Simulation summary

With DFT-HSE06, we obtain for Sb on Y's site in cubic Y2O3 (Ia-3) (on the Y site with 6 O neighbours at a mean 2.28 Å, net spin 0 μB at charge -2 and 1 μB at charge -3) (remark: it has rearranged away from the named sites; one charge is never the lowest (negative U); such values missed their lab check) a relaxation energy (charge -2, from the geometry of charge -3) of 1.99 eV.
With DFT-r2SCAN, we obtain for Ca on Ga's site next to a vacancy of O in beta-Ga2O3 (C2/m) (on the Ga site with 4 O neighbours at a mean 1.84 Å and the O site with 3 Ga neighbours at a mean 1.91 Å, net spin 2 μB at charge +3 and 1 μB at charge +2) (remark: one charge would lose its carrier to a band; from an extrapolated curve; such values missed their lab check) a relaxation energy (charge +3, from the geometry of charge +2) of 0.70 eV and a Huang Rhys factor (charge +3, from the geometry of charge +2) of 18.
Calculations on nitrogen at the oxygen position neighboring an interstitial hydrogen atom in α-quartz SiO2 (P3_221) (N↑ − N↓ equivalent to 1 μB at q = -1 and 0 μB at q = -2, higher-lying local minimum at q = -2) with DFT-HSE06 (remark: one charge is never the lowest (negative U); the pair isn't bound at some charges; such values missed their lab check) yield a relaxation energy (charge -1, from the geometry of charge -2) of 2.37 eV.
With DFT-HSE06, we obtain for Cd on Zr's site in monoclinic ZrO2 (P21/c) (net spin 1 μB at charge -1 and 0 μB at charge -2) (remark: one charge is never the lowest (negative U); such values missed their lab check) a relaxation energy (charge -1, from the geometry of charge -2) of 0.95 eV, a Huang Rhys factor (charge -1, from the geometry of charge -2) of 24, an effective phonon energy (charge -1, along the -1/-2 configuration coordinate) of 33 meV, a relaxation energy (charge -2, from the geometry of charge -1) of 1.34 eV, a Huang Rhys factor (charge -2, from the geometry of charge -1) of 32 and an effective phonon energy (charge -2, along the -1/-2 configuration coordinate) of 36 meV.
Calculations on nitrogen at the oxygen position neighboring silicon at the gallium position in InGaZnO4 (P2/m) (ordered cation arrangement, at the O site with 2 Ga and 2 Zn nearest neighbours, mean distance 2.03 Å, net magnetization 0 μB in charge state +2 and 1 μB in charge state +1, metastable structure in charge state +2) with DFT-HSE06 (remark: a lower electronic state was found; from an extrapolated curve; such values missed their lab check) yield a relaxation energy (charge +1, from the geometry of charge +2) of 4.40 eV.
With r2SCAN with HSE06 band edges, we obtain for Rh on Ga's site in luzonite Ga3AlAs4 (P-43m) (an ordered alloy) (remark: unreliable, as a larger cell changes the relaxation energy greatly) a relaxation energy (hole capture at charge -1) of 0.16 eV and a mean phonon energy (hole capture at charge -1) of 22 meV.
Calculations on antimony at the zinc position in ZnTe (spin magnetic moments of 0 and 1 μB in charge states +1 and 0, respectively) with DFT-r2SCAN (remark: such values missed their lab check) yield a relaxation energy (charge +1, from the geometry of charge 0) of 0.62 eV and a relaxation energy (charge 0, from the geometry of charge +1) of 0.72 eV.
Calculations on Ca on Al's site next to a vacancy of N in wurtzite AlN (P63mc) (net spin 1 μB at charge +1 and 0 μB at charge 0) with DD-r2SCAN (remark: such values missed their lab check) yield a relaxation energy (charge +1, from the geometry of charge 0) of 1.23 eV, a Huang Rhys factor (charge +1, from the geometry of charge 0) of 39, an effective phonon energy (charge +1, along the +1/0 configuration coordinate) of 27 meV, a relaxation energy (charge 0, from the geometry of charge +1) of 1.36 eV, a Huang Rhys factor (charge 0, from the geometry of charge +1) of 35 and an effective phonon energy (charge 0, along the +1/0 configuration coordinate) of 35 meV.
Calculations on fluorine at the oxygen position neighboring a vacant oxygen site in alpha-Al2O3 (spin magnetic moments of 1 and 0 μB in charge states +2 and +1, respectively) with DFT-r2SCAN (remark: the pair isn't bound at some charges; such values missed their lab check) yield a relaxation energy (charge +2, from the geometry of charge +1) of 1.64 eV, a Huang Rhys factor (charge +2, from the geometry of charge +1) of 27, an effective phonon energy (charge +2, along the +2/+1 configuration coordinate) of 54 meV, a relaxation energy (charge +1, from the geometry of charge +2) of 1.59 eV, a Huang Rhys factor (charge +1, from the geometry of charge +2) of 26 and an effective phonon energy (charge +1, along the +2/+1 configuration coordinate) of 53 meV.
Calculations on sulfur at the oxygen position neighboring a vacant oxygen site in monoclinic HfO2 (P2_1/c) (on O bonded to 3 Hf at 2.08 Å on average and O bonded to 3 Hf at 2.08 Å on average, magnetization 1 μB per cell at charge -1 and 0 μB per cell at charge -2) with DFT-r2SCAN (remark: it has rearranged away from the named sites; one charge is never the lowest (negative U); such values missed their lab check) yield a relaxation energy (charge -1, from the geometry of charge -2) of 0.68 eV, a Huang Rhys factor (charge -1, from the geometry of charge -2) of 24, an effective phonon energy (charge -1, along the -1/-2 configuration coordinate) of 20 meV, a relaxation energy (charge -2, from the geometry of charge -1) of 0.56 eV, a Huang Rhys factor (charge -2, from the geometry of charge -1) of 18 and an effective phonon energy (charge -2, along the -1/-2 configuration coordinate) of 19 meV.
With DFT-HSE06, we obtain for Tc on Mg's site in MgO (Fm-3m) (net spin 2 μB at charge +3 and 3 μB at charge +2) (remark: such values missed their lab check) a relaxation energy (charge +3, from the geometry of charge +2) of 1.06 eV, a Huang Rhys factor (charge +3, from the geometry of charge +2) of 13, an effective phonon energy (charge +3, along the +3/+2 configuration coordinate) of 76 meV, a relaxation energy (charge +2, from the geometry of charge +3) of 1.13 eV, a Huang Rhys factor (charge +2, from the geometry of charge +3) of 14 and an effective phonon energy (charge +2, along the +3/+2 configuration coordinate) of 74 meV.
Calculations on magnesium at the germanium position in α-quartz GeO2 (spin magnetic moments of 1 and 0 μB in charge states +1 and 0, respectively) with DFT-r2SCAN (remark: it has rearranged away from the named sites; the same atoms are lower as another defect; such values missed their lab check) yield a relaxation energy (charge +1, from the geometry of charge 0) of 0.72 eV, a Huang Rhys factor (charge +1, from the geometry of charge 0) of 21, an effective phonon energy (charge +1, along the +1/0 configuration coordinate) of 23 meV, a relaxation energy (charge 0, from the geometry of charge +1) of 0.86 eV, a Huang Rhys factor (charge 0, from the geometry of charge +1) of 26 and an effective phonon energy (charge 0, along the +1/0 configuration coordinate) of 24 meV.
Calculations on a substitutional nitrogen dopant neighboring a substitutional tin dopant in Si (spin magnetic moments of 1 and 0 μB in charge states 0 and -1, respectively) with DFT-HSE06 (remark: such values missed their lab check) yield a relaxation energy (charge 0, from the geometry of charge -1) of 0.29 eV, a Huang Rhys factor (charge 0, from the geometry of charge -1) of 15, an effective phonon energy (charge 0, along the 0/-1 configuration coordinate) of 19 meV, a relaxation energy (charge -1, from the geometry of charge 0) of 0.18 eV, a Huang Rhys factor (charge -1, from the geometry of charge 0) of 10 and an effective phonon energy (charge -1, along the 0/-1 configuration coordinate) of 17 meV.
Calculations on the oxygen self-interstitial in HfZrO4 (Pc) (spin magnetic moments of 0 and 1 μB in charge states 0 and -1, respectively) with DFT-r2SCAN (remark: a lower electronic state was found; one charge is never the lowest (negative U); such values missed their lab check) yield a relaxation energy (charge 0, from the geometry of charge -1) of 2.11 eV, a Huang Rhys factor (charge 0, from the geometry of charge -1) of 37, an effective phonon energy (charge 0, along the 0/-1 configuration coordinate) of 54 meV and an effective phonon energy (charge -1, along the 0/-1 configuration coordinate) of 40 meV.
Calculations on sulfur at the nitrogen position neighboring a vacant nitrogen site in GaN (spin magnetic moments of 1 and 0 μB in charge states +1 and 0, respectively) with DFT-HSE06 (remark: such values missed their lab check) yield a relaxation energy (charge +1, from the geometry of charge 0) of 0.70 eV, a Huang Rhys factor (charge +1, from the geometry of charge 0) of 24, an effective phonon energy (charge +1, along the +1/0 configuration coordinate) of 25 meV, a relaxation energy (charge 0, from the geometry of charge +1) of 0.70 eV, a Huang Rhys factor (charge 0, from the geometry of charge +1) of 21 and an effective phonon energy (charge 0, along the +1/0 configuration coordinate) of 28 meV.
With DFT-HSE06, we obtain for Tc on In's site in bixbyite In2O3 (Ia-3) (on the In site with 6 O neighbours at a mean 2.18 Å, net spin 2 μB at charge +2 and 3 μB at charge +1, in a metastable form at charge +2) (remark: such values missed their lab check) a relaxation energy (charge +2, from the geometry of charge +1) of 0.84 eV, a Huang Rhys factor (charge +2, from the geometry of charge +1) of 17, an effective phonon energy (charge +2, along the +2/+1 configuration coordinate) of 45 meV, a relaxation energy (charge +1, from the geometry of charge +2) of 0.94 eV, a Huang Rhys factor (charge +1, from the geometry of charge +2) of 19 and an effective phonon energy (charge +1, along the +2/+1 configuration coordinate) of 45 meV.